Computed values

We ran G0W0 from r2SCAN on cubic Na$_{2}$S and found that its calculated minimum direct gap minus fundamental gap from G0W0, excluding exciton binding is 0.00 eV.
When SrAs$_{2}$O$_{6}$ (P$\bar{3}$1m, trigonal) is calculated with G0W0 from r2SCAN, the calculated minimum direct gap minus fundamental gap from G0W0, excluding exciton binding is 0.31 eV.
When LiPO$_{3}$ (Cc, monoclinic) is calculated with G0W0 from r2SCAN, the calculated minimum direct gap minus fundamental gap from G0W0, excluding exciton binding is 0.00 eV.
We ran G0W0 from r2SCAN on H$_{7}$O$_{17}$K$_{3}$S$_{4}$ (P1, triclinic) and found that its calculated minimum direct gap minus fundamental gap from G0W0, excluding exciton binding is 0.04 eV.
We ran G0W0 from r2SCAN on Rb2(OH)Cl (P21/m) and found that its calculated minimum direct gap minus fundamental gap from G0W0, excluding exciton binding is 0.05 eV.
We ran G0W0 from r2SCAN on InCl (Cmcm) and found that its calculated minimum direct gap minus fundamental gap from G0W0, excluding exciton binding is 0.12 eV.
When Sc$_{2}$BaO$_{4}$ (C2/c, monoclinic) is calculated with G0W0 from r2SCAN, the calculated minimum direct gap minus fundamental gap from G0W0, excluding exciton binding is 0.00 eV.
When olivine-type Mg2SiS4 (Pnma) is calculated with G0W0 from r2SCAN, the calculated minimum direct gap minus fundamental gap from G0W0, excluding exciton binding is 0.00 eV.
When YKCs$_{2}$Br$_{6}$ (Fm$\bar{3}$m, cubic) is calculated with G0W0 from r2SCAN, the calculated minimum direct gap minus fundamental gap from G0W0, excluding exciton binding is 0.00 eV.
When Ba2AcTaO6 (C2/m, No. 12) is calculated with G0W0 from r2SCAN, the calculated minimum direct gap minus fundamental gap from G0W0, excluding exciton binding is 0.26 eV.
We ran G0W0 from r2SCAN on YBS3 (Pna21) and found that its calculated minimum direct gap minus fundamental gap from G0W0, excluding exciton binding is 0.06 eV.
We ran G0W0 from r2SCAN on TiP$_{2}$S$_{6}$ (Fdd2, orthorhombic) and found that its calculated minimum direct gap minus fundamental gap from G0W0, excluding exciton binding is 0.02 eV.
We ran G0W0 from r2SCAN on perovskite TiCaO$_{3}$ (Pnma, orthorhombic) and found that its calculated minimum direct gap minus fundamental gap from G0W0, excluding exciton binding is 0.00 eV.
When Ti$_{2}$Cs$_{2}$O$_{5}$ (R$\bar{3}$m, rhombohedral) is calculated with G0W0 from r2SCAN, the calculated minimum direct gap minus fundamental gap from G0W0, excluding exciton binding is 0.00 eV.
We ran G0W0 from r2SCAN on Ca2WPN5 (Ima2) and found that its calculated minimum direct gap minus fundamental gap from G0W0, excluding exciton binding is 0.04 eV.
When VAg$_{3}$S$_{4}$ (P$\bar{4}$3m, cubic) is calculated with G0W0 from r2SCAN, the calculated minimum direct gap minus fundamental gap from G0W0, excluding exciton binding is 0.19 eV.